Computed values

compound; symmetry; method; result
orthorhombic Li5WBr8; Cmmm; r²SCAN+U shifted to the HSE06 gap; "RI (long-wavelength limit) 1.98; optical permittivity ε_opt 3.93; n(589 nm) 2.05; zero-frequency electronic birefringence Δn(0) 0.012; optical anisotropy Δn (589 nm) 0.014; constringence 20"
BaPtAs; P-6m2; r²SCAN+rVV10; density of states at the Fermi energy 0.55 per eV per atom
monoclinic C13H23BrO; P21; r²SCAN+rVV10; "mean net atomic charge of C from Bader analysis 0.05 e; mean net atomic charge of H from Bader analysis 0.03 e; mean net atomic charge of O from Bader analysis -1.15 e; mean net atomic charge of Br from Bader analysis -0.24 e"
Mg2PdAg5; Pbam; DFT-r2SCAN; "Pd NQCC (absolute value) 84.0 MHz; highest Pd NQR frequency 25.1 MHz"